First-principles data

Zr diffusion along the coincidence interface of Cu(111) with Ta-terminated WC-type TaN(0001), matched at 4:3 surface cells, rotated by 30°, TaN strained by -0.6% and -0.6% by r²SCAN (remark: this method missed its lab check; an idealized interface) → energy penalty for substitutional occupancy by Zr relative to its most stable state there 0.00 eV, substitutional zirconium–copper vacancy pair energy relative to the most stable zirconium state there 0.11 eV